| Crystal | Case | Theory | Remark | Voronoi atomic spin population ρ [electrons] |
|---|---|---|---|---|
| ferroelectric orthorhombic HfO₂ | complex formed by an Al atom occupying a Hf lattice site and a Si atom occupying a Hf lattice site, charge 0, spin 1/2, about C1 symmetry, nucleus: Si with 4 O at 1.64 to 1.67 Å, part of the defect, 2.82 Å from the atom with the most spin | DD-PBE0 on HSE06 geometries | a lower, rearranged state exists; the electron may be partly the host's own | -0.004 |
| 4H-SiC | complex formed by a Cl atom occupying a C lattice site and a Ti atom occupying a Si lattice site, 4H polytype, charge +1, spin 1, on the quasi-cubic site of C and the quasi-cubic site of Si, about Cs symmetry, nucleus: Si with 4 C at 1.87 to 1.90 Å, 4.8 Å from the atom with the most spin, mean of 2 alike | DD-PBE0 on HSE06 geometries | the ground state is unsure | 0.019 |